DFT results

* Ti at the Σ11 (113)[1-10] STGB in bcc Mo, one impurity atom per 0.99 nm²: PBEsol (remark: the same calculation in r2SCAN missed its lab check) solute segregation energy to the lowest-energy site from a substitutional site in bulk Mo (negative if bound) -0.20 eV